First-principles data

According to DFT (LDA), a two-dimensional structure of BiSbSe₂Te (space group R3m, #160) (thickness of 2 layers) has a cleaving energy of 0.33 J/m^2. According to PBE+D3(BJ), a two-dimensional structure of 4H-PbI₂ (thickness of 2 layers) has a cleaving energy of 0.20 J/m^2.